1. IrPSe (space group Pca21), at 600 K: DFT-r2SCAN cutoff frequency for 50% of the phonon heat transport 85 1/cm, cutoff frequency for 90% of the phonon heat transport 142 1/cm
2. Bi1 Ca4 O1 Sb1 (space group No. 107), T = 300 K: r2SCAN+rVV10 cutoff frequency for 50% of the phonon heat transport 35 1/cm, cutoff frequency for 90% of the phonon heat transport 229 1/cm